compound; space group; case; method; remark; result
tetragonal P4mm KNbO3(001) ferroelectric capacitor with Ir(001) electrodes under short-circuit boundary conditions; -; N = 16 cation planes, terminations NbO2 (bottom) and KO (top), Ir electrodes, fcc, in-plane lattice set by the film, sharp interfaces, single domain, P toward the top interface, planes indexed from the interface that P points away from; r²SCAN+rVV10; not checked against measurements; "out-of-plane polar cation-anion offset in cation plane 1 0.02 Å; out-of-plane polar cation-anion offset in cation plane 2 0.14 Å; out-of-plane polar cation-anion offset in cation plane 3 0.14 Å; out-of-plane polar cation-anion offset in cation plane 4 0.10 Å; out-of-plane polar cation-anion offset in cation plane 5 0.15 Å; out-of-plane polar cation-anion offset in cation plane 6 0.09 Å"
Ti on W's site in amorphous Ta40W35Si25; -; mean over sites; PBEsol on r²SCAN geometries; "not checked against measurements; a learned potential made the glass; only 2 sites gave a value"; substitution energy (against bulk Ti and bulk W) -0.69 eV
hydroxylated monoclinic HfO2(001), with 7.6 bridging OH per nm²; -; recoil ejection of Hf from the surface, kick along the outward normal to the Hf atom, which has 6 Hf-O bonds to the surface and lies 1.70 Å below the highest atom, 1.06 nm² cell at 0 K; r²SCAN molecular dynamics; "not checked against measurements; may be off, as the trajectory didn't conserve energy well; it passes close to another atom"; threshold recoil energy (at which the Hf leaves as HfO(OH)2) 12.3 eV
the reaction Ni(dmap)2* → Ni(CH3N(CH3)CH2C(CH3)O)(dmap)* + H* on Al-terminated NiAl(100); -; dmap: 1-dimethylamino-2-propoxide; harmonic transition-state theory on optB88-vdW//rev-vdW-DF2; "the same calculation in rev-vdW-DF2 missed its lab check on barriers; the barrier may be too low, as DFT didn't follow the whole path"; log10 of the reaction probability per collision from the gas (300 °C) 0.0
stibnite antimony(III) sulfide; -; Au at the Sb position, 4c Wyckoff site, 6 S neighbors, mean distance 2.84 Å; DD-RSH-CAM; "spin-orbit coupling matters here, and is left out; less sure for a partly filled d or f shell"; "transition level above valence band (+2/0) 0.34 eV; transition level below conduction band (+2/0) 1.47 eV"
combined attack of HF and H3O⁺ on a GeH(SiH3)(OH)-SiH3 cluster representing SiGe with Ge–Si bond rupture in aqueous medium; -; 3 more waters included explicitly, 1 mol dm⁻³ etchant with its components already associated, proceeds directly with no adduct; ωB97M-V/C-PCM//B3LYP-D4; this method missed its lab check; "Gibbs energy of the reactant complex relative to the separated reactants (25 °C) 18.0 kJ/mol; Gibbs energy of the transition state relative to the separated reactants (Ge-F forms, Ge-Si breaks and 3 H transfers, 25 °C) 168.3 kJ/mol; Gibbs energy of the product complex relative to the separated reactants (25 °C) -12.2 kJ/mol"
hydroxylated α-Al2O3(0001) surface bearing 15.3 bridging OH per nm²; -; reaction O-H* + In(NMe2)3 → O-In(NMe2)2* + HNMe2 (first ligand exchange), cell area 1.37 nm²; r²SCAN+rVV10; "this method missed its lab check on barriers; a barrierless path may exist"; "activation barrier (from the adsorbed state) 0.41 eV; transition-state energy (relative to the separated reactants) -2.02 eV; reverse barrier (from the adsorbed products) 0.67 eV; overall barrier (largest rise from any state to a later one, desorption included) 1.01 eV"
hafnium mononitride (HfN); Fm-3m, no. 225; Sn at the N position; r2SCAN; -; "Bader charge of Sn -1.51 e; magnetic moment of Sn 0 μB; relaxation volume 23.3 Å³; shortest Sn-Hf distance 2.52 Å; shortest Sn-N distance 3.26 Å"